Calculated properties

Compound & Space group & System & Method & Result \\
\hline
InAsSSe3 & P1 & - & TM & average volume per atom 27.4 Å³/atom \\
NaLuO$_{2}$ & P6$_{3}$/mmc & +1% [1$\bar{1}$00] uniaxial strain & r2SCAN+rVV10 & strain energy E$_{s}$ 0.959 meV per atom; uniaxial tensile stress (negative in compression) 2.347 GPa \\